DFT results

Q: What does r2SCAN give for Cs2UO2Br4 [C2/m]?
A: The lowest ω_opt(Γ) (< 0 if imaginary) is 33.54 cm^-1, the orientationally averaged electronic relative permittivity εr,∞ is 2.994 and the directionally averaged long-wavelength refractive index is 1.730.

Task: estimate the r2SCAN result for Fe5 Mn2 Zn1 [I4/mmm, no. 139] (remark: doubtful: it relaxed to a cell whose proportions differ from the given one's by over 8%).
Answer: lowest ω_opt(Γ) (< 0 if imaginary) 162.6 cm^-1